Simulation summary

According to DFT-r2SCAN, Rb₂LuSi₄O₁₀F in P2₁/m has a ΔEf of -3.13 eV per atom.
According to r2SCAN+rVV10, SnNb2O6 in C2/c has a ΔEf of -2.64 eV per atom.
According to HSE06+D3, CdAs2 in Pna21 has a ΔEf of -0.04 eV per atom. Measurements on CdAs2 (I4122) find a formation enthalpy of -18 kJ/mol.
According to HSE06+D3, ZrSeS in P3m1 has a ΔEf of -1.64 eV per atom.
According to r2SCAN+rVV10, Tl₂TiS₃ in Cmcm has a ΔEf of -0.98 eV per atom.
According to DFT-HSE06, GaSe in Pnnm has a ΔEf of -0.60 eV per atom. In the lab, GaSe (phase not stated) shows a formation enthalpy of -38 kcal/mol, or -0.824 eV/atom (298 K).
According to DFT-r2SCAN, CaZn2P2 in P-3m1 has a ΔEf of -0.85 eV per atom.
At the r2SCAN+rVV10 level, MgAl₄ in P6₃/mmc shows a ΔEf of 0.04 eV per atom.
At the DFT-r2SCAN level, BaMg2N2 in P-3m1 shows a ΔEf of -0.75 eV per atom.
According to DFT-r2SCAN, Mo₂Al₃B₁₀ in C2/m has a ΔEf of -0.20 eV per atom.
According to DFT-r2SCAN, RbKTa₂O₆ in Cm has a ΔEf of -2.88 eV per atom.
According to DFT-r2SCAN, KBi3O6 in R3 has a ΔEf of -1.27 eV per atom.